DFT results

| crystal | case | functional | remark | minimum E_seg with respect to an equivalent bulk Al3Sc site (negative if bound) [eV] |
|---|---|---|---|---|
| Mo substituting for Al at the Σ5 (310)[001] symmetric tilt grain boundary in L12 Al3Sc | 0.95 solute atoms per nm² | PBEsol | not checked against measurements | -1.48 |